[r2SCAN with a full core hole] a-InGaZnO₄, O atom (neighbours Ga at 1.79 Å (which has 4 O), Zn at 1.93 Å (4 O), Zn at 1.94 Å (4 O)), defect-free, quenched sample 8, 1 eV broadening, energy scale calibrated to ZnO's measured peak (remark: not checked against measurements; a learned potential made the glass): oxygen K-edge photoabsorption cross section at peak 1 of 2 = 1.02 Mb, O K-edge XAS peak cross-section (peak 2 of 2) = 0.38 Mb